Computed values

## pair of neutral He and Pt atoms in vacuum, lowest state found, referenced to the free atoms
scalar-relativistic LDA results
remark: not checked against measurements; lacks spin-orbit coupling, which matters here
interaction energy at a separation of 1.2 Å: 3.772 eV
interaction energy at a separation of 1.3 Å: 1.641 eV
interaction energy at a separation of 1.4 Å: 0.525 eV
interaction energy at a separation of 1.5 Å: -0.006 eV
interaction energy at a separation of 1.6 Å: -0.210 eV
interaction energy at a separation of 1.8 Å: -0.189 eV

## Ru (0001), bare, bis(ethylcyclopentadienyl)ruthenium adsorbed on a full inhibitor layer of aniline (bound by aniline → C6H6N* + ½ H2; 1.9 per nm²), slab cell with a surface area of 1.57 nm²
r2SCAN+rVV10 results
remark: not checked against measurements
E_ads of the molecule (negative = bound): -1.04 eV

## alpha-quartz SiO2, substitutional As impurity at the O site, M_tot = 1 μ_B at q = +2, M_tot = 0 μ_B at q = +1, metastable state at q = +1
HISS results
remark: it has rearranged away from the named sites; a lower state was found
configuration-coordinate difference ΔQ between the q = +2 and q = +1 equilibrium geometries: 2.20 amu^½ Å
ΔR_max between charge states +2 and +1: 0.14 Å

## the gas-phase reaction GaMe2(iPr) → GaHMe2 + propene
PBE0-D3(BJ) results
transition-state imaginary wavenumber (magnitude): 793 1/cm
breaking C-H bond length in the transition state: 1.659 Å
breaking Ga-C bond length in the transition state: 2.171 Å
length of the incipient Ga-H bond at the first-order saddle point: 1.681 Å

## single Mn atom on freestanding 1T-SnS2 monolayer with two S vacancies at nearest sites on opposite faces
RPBE on r2SCAN+rVV10 geometries results
remark: the same calculation in r2SCAN+rVV10 missed its lab check
transition-state energy for penetration relative to the free atom: -1.65 eV
energy change from an adatom on the pristine sheet to the transition state for crossing the sheet: 1.18 eV

## amorphous InGaZnO4 (cooled at 270 K/ps), Zn atom (bonded to 4 O; 3.42 Å from the defect) at an O vacancy holding one H (charge -1; as H on metal; the missing O was bonded to 1 In, 1 Ga and 2 Zn; nearest metals Ga at 1.9 Å, Zn at 2.1 Å, In at 2.3 Å, Ga at 2.4 Å and Zn at 2.5 Å)
LAK on r2SCAN geometries results
remark: such values missed their lab check; a learned potential made the glass; metals trap two of the electrons, and in HSE06 such forms are almost never as stable as charge +1
⁶⁷Zn C_Q: 39.5 MHz

## W (110), bare, reaction Hf(NEtMe)4 → C12H31HfN4* + H* (by C-H scission; Hf(NEtMe)4 = tetrakis(ethylmethylamido)hafnium) at a full inhibitor layer of bis(dimethylamino)dimethylsilane (bound by SiMe2(NMe2)2 → SiC4H12N* + C2H6N*; 1.3 per nm²), slab cell with a surface area of 1.48 nm²
r2SCAN+rVV10 results
remark: not checked against measurements; a product has no bond to the surface, and might desorb
ΔE_rxn (separated reactants → adsorbed products): -0.04 eV

## trimethyl(pyrrolidino)silane adsorbed on β-Si3N4(0001) with 6.0 F and 6.0 NH per nm², undissociated, 0.67 molecules/nm²
HSE06-D3//r2SCAN+rVV10 results
remark: not checked against measurements
Ead (negative values indicate attraction to the surface): -0.63 eV

## gas-phase reaction Pd(allyl)(hfac) → Pd(hfac) + allyl, hfac: hexafluoroacetylacetonato
ωB97M(2)//PBE0-D3(BJ) results
remark: not checked against measurements
bond dissociation enthalpy at 298 K: 317.6 kJ mol⁻¹

## bare (110)-oriented molybdenum surface, surface Mo atom (bonded to 10 Mo, and to N of the adsorbate; level with the adsorbate-free surface's top heavy atom; one of 2 alike) beside intact adsorbed NO, areal coverage of 0.89 per square nanometer
r2SCAN on r2SCAN+rVV10 geometries results
Bader charge on Mo in the ground state: 0.31 e
Bader charge of Mo with the core hole (hole charge included): -0.13 e
spread of initial-state Mo 3d5/2 binding-energy shifts over like sites (maximum minus minimum): 0.19 eV

## Ca5Ag3 [I4/mcm], at the r2SCAN equilibrium geometry
r2SCAN with spin–orbit coupling results
Fermi velocity averaged over the Fermi surface: 4.52 ×10⁵ m/s

## the aqueous cleavage of the Si-N bond of Si(NHSiH3)(OSiH3)(OH)-NHSiH3 (a cluster model of silicon oxynitride) by HF2⁻, 3 further explicit waters, etchant at 1 mol/L, associative path
ωB97M-V/C-PCM//B3LYP-D4 results
remark: this method missed its lab check
free energy of the third transition state (Si-N bond breaking) with respect to the isolated reactants at 25 °C: 16.4 kJ mol⁻¹
relative free energy of the product complex (PC) at 25 °C, with the sum of the isolated reactants set to zero: -26.8 kJ mol⁻¹